Computed values

Al-terminated L12 Al3Sc(100) with one adsorbed C atom per cell, slab cell with in-plane area A = 134 Å^2
functional: PBEsol + Boltzmann transport
remark: the same calculation in r2SCAN missed its lab check on pure metals
1 − p, with p the Fuchs specularity parameter (0 for specular reflection): 0.552
Δρ·d per surface, thick-film limit: 14.69 μΩ cm nm
non-specular (diffuse) scattering cross section per defect: 71.2 Å²
added resistivity × thickness versus the clean surface, scaled to one defect per nm²: 18.96 μΩ cm nm

4H-SiC(11-20) that is otherwise covered with H, reaction NH2* → NH* + H* (decomposition of an adsorbed fragment; the group's H moves to a surface C atom that is bonded to its site) at two bonded surface atoms (Si-NH2 and bare C), 1.07 nm² slab cell
functional: transition-state theory on r²SCAN+rVV10
remark: this method missed its lab check on barriers
decadic logarithm of the kinetic constant for passing over the barrier, k in s⁻¹, at 1100 °C: 5.1
decadic logarithm of the kinetic constant for passing over the barrier, k in s⁻¹, at 1350 °C: 6.3
decadic logarithm of the kinetic constant for passing over the barrier, k in s⁻¹, at 1600 °C: 7.1

Pd<sub>3</sub>B (Pnma, no. 62), at the r2SCAN equilibrium geometry, lattice constants ordered c < a < b
functional: LAK
mean Fermi velocity v<sub>F</sub>: 5.63 ×10⁵ m/s

H atom adsorbed on Mo(110) at a CH<sub>3</sub> precoverage of 7.1 nm⁻², simulation cell of 1.12 nm² in the surface plane
functional: rev-vdW-DF2
remark: this method missed its lab check on clean surfaces
formation energy referenced to gas-phase H<sub>2</sub>: -0.58 eV
ΔΔE_ads vs. clean surface (positive = weaker binding): 0.12 eV

amorphous-phase InGaZnO<sub>4</sub>, O atom (bonded to 3 In and 1 Ga; 3.70 Å from the defect) at interstitial H (charge -1; as a hydroxyl; nearest metals Ga at 2.5 Å, Ga at 2.7 Å, In at 2.7 Å, Zn at 2.7 Å and Ga at 2.8 Å)
functional: LAK on r²SCAN geometries
remark: such values missed their lab check; a learned potential made the glass; it may ionize in a larger cell; metals trap two of the electrons, and in HSE06 such forms are almost never as stable as charge +1; includes a lasting rearrangement of the glass
¹⁷O QCC (C_Q): 2.51 MHz

GaPt<sub>5</sub>P (P4/mmm, no. 123), structure optimized with r2SCAN
functional: r²SCAN+SOC
remark: the lattice has imaginary phonons at 295 K in one or more functionals
mean Fermi velocity v<sub>F</sub>: 6.28 ×10⁵ m/s

hydroxylated m-HfO<sub>2</sub>(-111) slab with 2.3 singly coordinated and 2.3 bridge-bonded OH groups per nm² of surface, surface O atom (bonded to H and Hf, and to Hf of the adsorbate; donating an H bond to O; 0.3 Å above the adsorbate-free surface's top heavy atom) beside intact adsorbed HfCl4, surface coverage 0.76 nm⁻²
functional: r²SCAN ΔSCF on r²SCAN+rVV10 geometries
remark: its lab check passed, but had no case like this; partly dissociated, with a bond stretched by over 18%; at best metastable, as a reacted form is lower; a bond of the surface opens
O 1s core-electron binding energy (CEBE) from the adsorbate-free substrate's vacuum level on a scale anchored to one measured line: 536.39 eV
ΔBE(O 1s) vs. the substrate peak: 1.18 eV
O 1s CLS in the initial-state approximation, relative to the substrate peak: 0.34 eV
final-state (screening) contribution to the O 1s binding energy shift from the substrate line: 0.84 eV

isolated neutral Na–Ag atom pair, lowest electronic state found, positive when Ag carries the partial positive charge
functional: scalar-relativistic r²SCAN
dipole moment at R = 1.1 Å: -0.15 D
dipole moment at R = 1.2 Å: -1.53 D
dipole moment at R = 1.3 Å: -2.75 D
dipole moment at R = 1.4 Å: -3.10 D
dipole moment at R = 1.5 Å: -3.35 D
dipole moment at R = 1.6 Å: -3.55 D

copper (Fm-3m, no. 225), freestanding 3.92 nm thick membrane with (111) surface orientation, made, thickness 19 ML, temperature 300 K, current direction [10-1], resolved by atomic-sphere weights
functional: r2SCAN meta-GGA
ballistic conductance projected onto layer 1 from the top, normalized to the total: 5.5 %
ballistic conductance projected onto layer 2 from the top, normalized to the total: 5.1 %
ballistic conductance projected onto layer 3 from the top, normalized to the total: 5.3 %
ballistic conductance projected onto layer 4 from the top, normalized to the total: 5.2 %
ballistic conductance projected onto layer 5 from the top, normalized to the total: 5.3 %
ballistic conductance projected onto layer 6 from the top, normalized to the total: 5.3 %

hydroxylated α-quartz SiO<sub>2</sub>(0001) (9.7 geminal OH/nm²), C atom (in C3H10N, which has no bond to the surface; bonded to 3 H and N) of reacted HNEtMe (turned into C3H10N (with H from the slab, with no bond to the surface)), surface coverage 0.70 nm⁻²
functional: HSE06 ΔSCF on r²SCAN+rVV10 geometries
remark: not checked against measurements; other products may be lower
core-level C 1s binding-energy shift (relative to C bonded to 3 H and N in gaseous HNEtMe): 1.09 eV

Al(CH<sub>3</sub>)(ads) on Rh(111)
functional: r²SCAN+rVV10//rev-vdW-DF2
remark: the same calculation in rev-vdW-DF2 missed its lab check; the slab's lower magnetic state isn't used
formation energy relative to Al(s), CH<sub>4</sub>(g) and H<sub>2</sub>(g): -1.39 eV

solid Si8H8O12 (SMILES O1[SiH]2O[SiH]3O[SiH]4O[SiH]1O[SiH]1O[SiH](O2)O[SiH](O3)O[SiH](O4)O1), molecular crystal in the R-3 structure, primitive cell of 1 formula unit
functional: rev-vdW-DF2
D<sub>calc</sub>: 1.989 g/cm3
lattice constant a: 9.020 Å
lattice constant c: 15.095 Å
lowest Γ-point optical phonon wavenumber: 48 cm⁻¹

In-Ga-Zn oxide (amorphous, 1:1:4 metal atomic ratio), O atom (of those within 4 Å) whose 1s level changes most at an O vacancy (charge +2)
functional: HSE06 on r²SCAN geometries
remark: such values missed their lab check; a learned potential made the glass; some sites include a lasting rearrangement of the glass
¹⁷O NMR quadrupolar coupling magnitude abs(C_Q), averaged over 16 sites: 3.38 MHz
¹⁷O NMR quadrupolar coupling magnitude abs(C_Q), lowest of 16 sites: 1.02 MHz
highest absolute value of C_Q(¹⁷O) across 16 sites: 5.96 MHz
1σ scatter of absolute ¹⁷O C_Q values over 16 sites: 1.74 MHz
size of the quadrupole coupling C_Q of ¹⁷O (mean over the 4 sites where it's bonded to 1 In, 1 Ga and 1 Zn): 5.27 MHz
size of the quadrupole coupling C_Q of ¹⁷O (mean over the 3 sites where it's bonded to 4 Zn): 1.29 MHz

bare Ru(0001), benzenethiol adsorbed, 1.01 nm² cell
functional: transition-state theory on r²SCAN+rVV10
k<sub>B</sub> T² d ln k<sub>des</sub>/dT for molecular desorption at 250 °C: 3.67 eV
log10 of the prefactor of molecular desorption in s⁻¹ at 250 °C: 19.5
log10 of the first-order rate constant for molecular desorption in s⁻¹ at 150 °C: -24.2
log10 of the first-order rate constant for molecular desorption in s⁻¹ at 250 °C: -15.9
log10 of the first-order rate constant for molecular desorption in s⁻¹ at 350 °C: -10.2
log10 of the first-order rate constant for molecular desorption in s⁻¹ at 450 °C: -6.1

OSG network (SiCOH) of composition Si<sub>27</sub>C<sub>18</sub>O<sub>45</sub>H<sub>54</sub> with 1.5 silicon atoms per CH3 group, reaction Si-O + HF → Si-F + H-O of one molecule with one Si-O bond, for a single site chosen for its low-energy product, bond length 1.64 Å, the Si under attack bound to 3 O and 1 C and the departing O to 2 Si at 134° to that bond
functional: PBE0-D3(BJ) on r²SCAN+rVV10 geometries
remark: barely checked against measurements; the glass is a bond-switching model; probably about 0.2 eV too low, to judge by coupled cluster on molecules
TS energy (relative to the isolated molecule and bare glass): 0.89 eV
E<sub>TS</sub> − E(lowest state of the molecule beside the bond): 1.21 eV

hydroxylated α-Al2O3(0001), with 15.3 bridging OH per nm², band of the rock of CH3 bonded to Si (mixed with the bend of OH bonded to two Al; the 2nd highest in wavenumber of 3 such; 2 modes per cell) at the reacting site after the step O-H* + SiMe3Cl → O-SiMe3* + HCl, 1.4 nm² cell
functional: HSE06-D3(BJ)
remark: not checked against measurements; the product may have lower forms
IR band intensity per simulation cell (electric field along the surface normal): 14 km/mol

clean (001) surface of silicon with 2×1 periodicity, reaction SiH2Cl2(g) → SiHCl2* + H* (dissociative adsorption) at neighbouring atoms of two dimers in one row (bare Ge and bare Ge), 2.36 nm² slab cell
functional: transition-state theory on HSE06-D3(BJ)//r²SCAN+rVV10
remark: r2SCAN+rVV10 missed its lab check on barriers; a state with two lone dangling bonds may have a lower, spin-polarized form
log10 of the rate constant in s⁻¹ from the adsorbed state at 800 °C: 9.5
log10 of the rate constant in s⁻¹ from the adsorbed state at 1000 °C: 9.8

(0001) surface of rhenium carrying 8.6 O per nm² on the terrace, etch step *ReO + *O → ReO2(g) (the Re is an adatom, and takes O from the terrace), lateral cell area of 1.05 nm²
functional: RPBE//r²SCAN+rVV10
remark: not checked against measurements; a structure isn't fully relaxed; the open-shell product is less sure
energy to desorb the gaseous product: 3.29 eV

spinel Rh<sub>2</sub>CuS<sub>4</sub> (Fd-3m, no. 227), structure optimized with r2SCAN
functional: DFT (PBEsol)
mean Fermi velocity v<sub>F</sub>: 1.91 ×10⁵ m/s

Chevrel-type Mo<sub>6</sub>CdS<sub>8</sub>, structure optimized with r2SCAN
functional: r²SCAN+SOC + Boltzmann transport with a constant mean free path
remark: the same calculation in r2SCAN missed its lab check
single-band carrier concentration at 295 K from the absolute value of the mean R<sub>H</sub>: 6.56 ×10²² cm⁻³
Hall mobility μ<sub>H</sub> at 295 K per nanometer of mean free path: 0.288 cm2/V·s

wurtzite AlN with Ge on 12.5% of the cation sites and compensating vacancies on 4.17% of the cation sites, stress-free, one quasi-random Al40Ge6N48 cell, lowest unconstrained path found for polarization reversal in 48 formula units
functional: DFT (PBEsol)
remark: not checked against measurements
polarization reversal barrier: 81.6 meV per formula unit

the reaction RhF3* → RhF2* + F* on Al/Rh-terminated RhAl(110)
functional: harmonic transition-state theory on r²SCAN+rVV10//rev-vdW-DF2
remark: the same calculation in rev-vdW-DF2 missed its lab check on barriers
log10(k<sub>f</sub>/s⁻¹) at 200 °C: 9.7
log10(k<sub>f</sub>/s⁻¹) at 300 °C: 10.2
log10(k<sub>f</sub>/s⁻¹) at 400 °C: 10.6
log₁₀(k_−1/s⁻¹), reverse step, per site with θ = 1 for each reacting adsorbate, T = 300 °C: 2.2

reaction Ti(CH3CH(CH3)O)4* + H* → Ti(CH3CH(CH3)O)3* + CH3CH(CH3)OH* on Si-terminated C49-TiSi2(021) (axes a < c < b)
functional: harmonic transition-state theory on rev-vdW-DF2
remark: this method missed its lab check on barriers; the saddle is only one stage's, and another may be higher; a lower path, on which other bonds change too, may exist; DFT didn't follow the whole path
log10 of the forward rate constant in site⁻¹ s⁻¹ at 200 °C and unit coverages: -7.5
log10 of the forward rate constant in site⁻¹ s⁻¹ at 300 °C and unit coverages: -3.8
log10 of the forward rate constant in site⁻¹ s⁻¹ at 400 °C and unit coverages: -1.2
log₁₀(k_−1/s⁻¹), reverse step, per site with θ = 1 for each reacting adsorbate, T = 300 °C: 1.7

interstitial C at the asymmetric 31° grain boundary (-5 -3 4)/(-3 2 1) in θ-CuAl2, site ranked 1 of 95 from the most stable by a learned potential, 0.91 solute atoms per nm²
functional: r2SCAN meta-GGA
remark: not checked against measurements
ΔE<sub>seg</sub> relative to the lowest-energy bulk site in CuAl<sub>2</sub> (negative values favor segregation): -0.83 eV